Computed values

- Mn3GeO4 (space group Cm): rev-vdW-DF2 net spin moment 1.66 Bohr magnetons per atom
- Cr₃Fe₃Sn₂ (space group P6̄m2): revTPSS net spin moment 0.92 Bohr magnetons per atom
- LaBiFe₂O₆ (space group R32), 7.5 GPa: SCAN net spin moment 0.79 Bohr magnetons per atom
- MnZnTe2 (space group R-3m), +2.4% uniaxial strain along [0001], other dimensions held: DFT (PBE) net spin moment 0.96 Bohr magnetons per atom
- half-Heusler DyPtBi: HSEsol net spin moment 1.66 Bohr magnetons per atom
- NiClI, sheet, -0.5% biaxial strain in its plane: LDA+U net spin moment 0.67 Bohr magnetons per atom
- LiMn₂Te₄ (space group Fd3̄m), in the ferromagnetic phase: r2SCAN meta-GGA net spin moment 1.00 Bohr magnetons per atom
- RuFe (space group Cmmm), 16 GPa: DFT (PBEsol) net spin moment 1.53 Bohr magnetons per atom
- Nb₂WVO₈ (space group Cmm2), -1.5% equibiaxial strain in (001): r2SCAN meta-GGA net spin moment 0.24 Bohr magnetons per atom
- Li₂CoMnF₇ (space group C2/m): PBE+U net spin moment 0.27 Bohr magnetons per atom
- CoCu₂ (space group P3̄m1): r2SCAN meta-GGA net spin moment 0.60 Bohr magnetons per atom
- BaSrRu2O6 (space group Imm2), at 20 GPa: DFT (PBEsol) net spin moment 0.24 Bohr magnetons per atom